First-principles data

r2SCAN with HSE06 band edges gives a nitrogen-on-oxygen antisite in La3BO3N2 (space group Pnma) (4c lattice site at (0.4, 0.25, 0.42) in reduced coordinates) a spectral width of the emission at T = 300 K (e⁻ capture, initial q = 0) of 0.57 eV. r2SCAN gives the (102) surface of AgCuAl2Se4 (space group I-42m) (ending in Se over AgCuAl2Se2) a surface energy σ of 0.40 J/m2. r2SCAN with HSE06 band edges gives Ca vacancy in petedunnite (CaZnSi2O6) (space group C2/c) (in the growth that favours it most) (remark: further charges may be stable) a formation energy with the Fermi level at midgap of 0.58 eV. r2SCAN+rVV10 predicts that the AgNb2PS10(100) surface (space group C2/c) (S termination above 2 S) has an E_cleav of 19.5 meV Å⁻² and an azimuthally averaged tensile surface stress of 0.0 N/m. r2SCAN predicts that the L12 ScIr3(110) surface (ScIr termination above 2 Ir and, on the other side, 2 Ir termination above ScIr) has a mean surface energy γ of 2.54 J/m2 and an isotropic part of the mean tensile surface stress of 1.9 N/m. r2SCAN with HSE06 band edges predicts that a potassium-on-lithium antisite in K2LiGaF6 (space group Fm-3m) (remark: further charges may be stable) has an unpaired electron number in the q = +1 state of 1 and an unpaired electron number in the q = 0 state of 0.00. HSE06 gives the ordered MgSe0.75S0.25(010) surface (space group Pmn2_1) (Mg2Se2 termination above Mg2SeS, from the bulk band edges) a VBM depth below vacuum of 6.97 eV. r2SCAN+rVV10 with HSE06 band edges predicts that the copper vacancy in I-Cu2WS4 has an unpaired electron number in the q = 0 state of 1 and an unpaired electron number in the q = -1 state of 0.00. r2SCAN gives the neutral cobalt vacancy in Co23B6 (space group Fm-3m) (under Co-rich growth conditions, 4a site at x = 0, y = 0, z = 0) a ΔEf of 0.85 eV. r2SCAN predicts that the Hf3IrCu2Al3(10-10) surface (space group P-62m) (Hf termination above Cu) has an azimuthally averaged tensile surface stress of 0.6 N/m. r2SCAN gives the TiFe4Sn(110) surface (space group F-43m) (half a plane of Fe termination above TiFe2Sn) an outward shift δz of outer Fe atoms with respect to mid-slab of -0.09 Å. r2SCAN gives the UPtGe(011) surface (space group Imm2) (Ge termination above U) an E_vac − EF of 3.20 eV.